First-principles data

r²SCAN predicts that an O atom (bonded to 2 In and 1 Ga; 3.09 Å from the defect) at an O vacancy (charge 0; the missing O was bonded to 3 In and 1 Ga; nearest metals Ga at 1.6 Å, In at 2.1 Å, In at 2.6 Å, In at 2.6 Å and Ga at 3.6 Å) in amorphous ternary oxide containing indium and gallium in a mole ratio of 1 to 1 (remark: not checked against measurements; a learned potential made the glass; with the core hole its sign may differ) has an O 1s XPS binding energy shift (initial-state approximation) referenced to the mean of all O sites in the defect-free film of -0.49 eV and an initial-state chemical shift of the O 1s XPS binding energy from the same atom's defect-free value of -0.13 eV. r²SCAN+rVV10 predicts that a single Ta adatom on Ru(0001) under 3% of biaxial compression (remark: not checked against measurements) has a hopping diffusion barrier E_hop along the lowest-barrier direction of 0.519 eV. r²SCAN predicts that diffusion of the pair of substitutional S and a vacancy on Sc sites along the Σ5 (210)[001] symmetric tilt grain boundary in L12 Al3Sc (remark: not checked against measurements) has a segregation energy relative to the same defect in bulk Al3Sc (negative = favourable) of -1.32 eV. r²SCAN+rVV10 gives the etch step *W + *I → WI(g) (the W is an adatom, and takes I from the terrace) on W(110) with 0.9×10¹⁴ cm⁻² I adsorbed on the terrace (1.13 nm² surface cell) (remark: the open-shell product is less sure) a zero-point correction to the reaction energy to the separated products of -0.04 eV. PBE0-D3(BJ)//ωB97X-D3(BJ) predicts that the gas-phase dissociative ionization e⁻ + Te(OH)(OtBu) → Te(OtBu)⁺ + OH + 2 e⁻ (remark: not checked against measurements) has a thermochemical onset at 0 K of 10.64 eV. PBE0-D3(BJ)/SMD//B3LYP-D4 with 12 explicit outer waters gives the binding of H2PO4⁻ to [Pb(H2PO4)(H2O)4]⁺ in water to form [Pb(H2PO4)2(H2O)3] and H2O (ligand, in any protonation state: phosphate) (remark: the same calculation in ωB97M-V/SMD missed its lab check; the method's mean absolute error on like measurements is 3.3 log units) a base-10 logarithm of the binding constant K at 25 °C of 2.7. GGA-PBEsol predicts that the Gd_Zn defect in rhombohedral indium gallium zinc oxide (R3m) (ordered model, q = +1) (remark: its small supercell probably lowers the symmetry) has a d(Gd–O) for the 2 closest O atoms of 2.15 Å, a Gd–O bond-stretching stiffness for each of the 2 O atoms closest to Gd of 10.2 eV/Å², a Gd–O distance (3rd to 4th nearest O atoms) of 2.16 Å, a radial force constant per pair for the 3rd to 4th shortest Gd–O distances of 9.8 eV/Å², a separation between gadolinium and its 5th closest neighboring oxygen atom of 2.42 Å and a spring constant along the line from gadolinium to the 5th closest oxygen atom of 1.8 eV/Å². ωB97X-D3(BJ) predicts that an intermediate of the gas-phase silylation Ta((CH3)3CN)(N(CH3)2)3 + SiHCl3 → Ta((CH3)3CN)(N(CH3)2)2(SiCl3) + HN(CH3)2 (spin multiplicity 1, reacting bonds limited to the existing Ta-N and the new H-N) has an entropy difference ΔS vs. free reactants (298 K, 1 bar) of -194.7 J/(mol K), a Ta···Cl separation in the shorter of the additional bonds joining the reactants of 2.68 Å, a Mayer bond order of the shorter additional Ta-Cl bond between the two reactants of 0.41, a Ta···Cl separation in the longer of the additional bonds joining the reactants of 2.80 Å, a Ta–Cl Mayer bond order (longer extra bond linking the reactants) of 0.37 and a Σq_Hirshfeld (atoms of reactant 1) of 0.12 e. LDA predicts that a bilayer of WSSe (Se-W-S from the bottom) on WSSe (S-W-Se from the bottom) sliding from AbA BcB to AbA CaC stacking (at +4% biaxial strain, sites lettered from the bottom, anions in capitals) (remark: not checked against measurements; the LDA lacks long-range dispersion) has an interlayer BE of 12.55 meV Å⁻². r²SCAN on r²SCAN+rVV10 geometries gives a surface Ti atom (bonded to 2 F and 4 O, and to N of the adsorbate; 1.3 Å below the adsorbate-free surface's top heavy atom) beside intact adsorbed pyridine on fluorinated anatase TiO2(101), with 5.2 terminal F and 5.2 bridging F per nm² (coverage 0.86 × 10¹⁴ cm⁻²) a ground-state partial charge on Ti from Bader analysis of 2.36 e. HSE predicts that wurtzite ZnS with Ca on 25% of the cation sites (stress-free, one quasi-random Zn36Ca12S48 cell, single domain) (remark: not checked against measurements) has an elastic stiffness coefficient c11 (Voigt notation) of 85 GPa, an elastic stiffness coefficient c12 (Voigt notation) of 47 GPa, an elastic stiffness coefficient c13 (Voigt notation) of 42 GPa, an elastic stiffness coefficient c33 (Voigt notation) of 73 GPa and an elastic stiffness coefficient c44 (Voigt notation) of 20 GPa. r²SCAN predicts that the Sc_Hf–Si_Hf center in baddeleyite-type hafnium oxide (ground-state structure at each charge state q) (remark: not checked against measurements) has a min eig(Pij), elastic dipole tensor, q = -1, EF − E_VBM = 0 (positive for expansion) of -17.0 eV, an intermediate principal double-force moment of the defect (elastic dipole, positive = expansive), charge -1, Fermi level at the top of the valence band of 3.5 eV and a P1 in the -1 charge state for EF = Ev (elastic dipole principal values ordered P1 ≥ P2 ≥ P3, positive for dilatation of the crystal) of 9.4 eV. dielectric-dependent r²SCAN hybrid on r²SCAN geometries predicts that interstitial F at the core of the basal 30° Shockley partial dislocation with C core atoms in hexagonal silicon carbide (P63mc) (4H polytype, Burgers vector 1/3⟨1-100⟩, line along ⟨11-20⟩, glide plane (0001), core structure: glide set, with its core atoms paired along the line, one defect per 12.3 Å of line) (remark: the same calculation in r2SCAN missed its lab check in Si) has an Eb to the dislocation (q = -1, Eb > 0 attractive) of 3.62 eV. binary-encounter-Bethe (BEB) theory on G0W0 levels//ωB97X-D3(BJ) gives gaseous SnCl3(NEt2) (name: trichloro(diethylamido)tin) (remark: not checked against measurements) an electron-impact total ionization cross section (TICS) at 70 eV of 27.4 Å², an electron-impact total ionization cross section (TICS) at 100 eV of 26.3 Å², an electron-impact total ionization cross section (TICS) at 200 eV of 20.4 Å², an electron-impact total ionization cross section (TICS) at 500 eV of 11.7 Å² and an electron-impact total ionization cross section (TICS) at 1000 eV of 7.05 Å². r²SCAN+rVV10 predicts that wurtzite GaN containing 4.17 at.% dysprosium relative to total cations (fully relaxed, one Ga46Dy2N48 SQS, uniform switching through the layered hexagonal (P6_3/mmc) structure) (remark: this method missed its lab check; real films switch at far lower fields) has an Ec,int from the path's maximum slope, forward direction of 38.9 MV/cm and an intrinsic Ec from the steepest slope of the path (backward) of 38.9 MV/cm. HSE06 on r²SCAN geometries gives a metal with a share of the trapped electrons at an O vacancy (charge 0) in amorphous In-Ga-Zn-O (In:Ga:Zn = 1:2:1) (remark: such values missed their lab check, which had only other elements; a learned potential made the glass; some sites include a lasting rearrangement of the glass) a mean abs(C_Q) of ¹¹⁵In over 17 sites where the atom is In of 304 MHz, a ¹¹⁵In quadrupole coupling e²qQ/h (C_Q), smallest magnitude among 17 sites occupied by In of 100 MHz, a magnitude of the ¹¹⁵In NQCC C_Q, highest of 17 In-occupied sites of 417 MHz, a variability (1 SD) in the magnitude of the ¹¹⁵In QCC (C_Q) across 17 In-occupied sites of 90 MHz, an unsigned ¹¹⁵In QCC (C_Q), avg. of the 3 sites with In–O CN of 3 of 394 MHz and an unsigned ¹¹⁵In QCC (C_Q), avg. of the 10 sites with In–O CN of 4 of 323 MHz. PBE0-D3(BJ)//ωB97X-D3(BJ) predicts that the gas-phase reaction Ru(C2H5)Cp(CO)2 + Si(OH)(OSiH3)3 → Ru(C2H5)(OH)(CO)2 + Si(OSiH3)3(cyclo[CHCHCHCHCH]) (second reactant: a molecular model of a lone silanol; surface modeled: silica) (remark: not checked against measurements; another of the model's groups binds in the highest saddle, which may lie too low) has a relative enthalpy ΔH of the singlet TS in step 2 of 2 at 298 K (separated reactants as zero) of 175.2 kJ mol⁻¹. GGA-PBEsol gives randomly distributed In_Mo substitutional defects in cubic molybdenum (Im-3m) (c = 12.0/100 per lattice site) a typical In–In NN distance of 3.00 Å, a typical nearest-neighbor distance from In to Mo of 2.76 Å and a typical Mo–Mo NN distance of 2.64 Å. transition-state theory on RPBE//r²SCAN+rVV10 gives the reaction Br* + H* → HBr(g) (recombinative desorption) at the two atoms of one dimer (Ge-Br and Sn-H) on otherwise Cl-covered Ge(001)-2×1 (2.56 nm² cell) (remark: r2SCAN+rVV10 missed its lab check on barriers) a common logarithm of the reaction rate constant over the barrier (s⁻¹) at T = 300 °C of 4.3, a common logarithm of the reaction rate constant over the barrier (s⁻¹) at T = 400 °C of 5.6 and a common logarithm of the reaction rate constant over the barrier (s⁻¹) at T = 500 °C of 6.6. HISS predicts that V_O with added N near the a-Al2O3/a-InGaZnO4 interface (within non-crystalline Al2O3, 2.0 Å from interface no. 1) (remark: one site in one model; the defect moves or rebonds away from this site; includes a wider rearrangement of the stack; an unsure charge correction; the same calculation in HSE06 missed its lab check) has an E(+5/+4) − EV, with EV of amorphous InGaZnO4 of 2.01 eV and an E(+4/-1) − EV, with EV of amorphous InGaZnO4 of 2.44 eV. r²SCAN gives an extra Pd atom in hydrogenated amorphous silicon carbonitride (SiCN:H) with 39% H (charge 0, mean over cells) (remark: the glass is a bond-switching model) a Bader charge of Pd in the initial state of the migration of -0.38 e, a net spin moment at the start of migration of 0.0 μB, a d_min(Pd–X), X = any atom, migration initial state of 1.69 Å and an E_strain(IS) of the amorphous host, migration of 2.27 eV. HSE gives near-interfacial V_O in an amorphous Hf0.5Zr0.5O2/SiO2 bilayer, both layers amorphous (5.4 Å into the amorphous SiO2 from interface 1, total charge 0, reaction: Si-Si + H2 → Si-H + H-Si) (remark: one path at one site in one model; not checked against measurements) a forward energy barrier of 3.38 eV. LC-ωPBE-D3(BJ)/SMD//B3LYP-D4 gives silicon native-oxide cluster Si(OSiH3)(SiH3)2-H: Si-H cleavage by aqueous OH⁻ with N(CH3)4⁺ (1 M pre-complexed etchant, +3 explicit H2O, associative route) (remark: this method missed its lab check; in ωB97M-V/SMD it lies below a neighboring minimum, so is no barrier from that side) a Gibbs free energy of TS3 (H transfer) relative to the separated reactants at 25 °C of 20.8 kJ mol⁻¹. r²SCAN predicts that a Ga atom (bonded to 5 O; 3.23 Å from the defect) at interstitial H (charge +1; as a hydroxyl; nearest metals Zn at 2.4 Å, In at 2.7 Å, In at 2.8 Å, Zn at 2.9 Å and Ga at 3.2 Å) in amorphous In-Ga-Zn-O (In:Ga:Zn = 1:4:1) (remark: such values missed their lab check; a learned potential made the glass) has a ⁷¹Ga quadrupole coupling C_Q (eQV_zz/h) of 11.0 MHz and an asymmetry parameter η of the electric field gradient tensor of 0.18.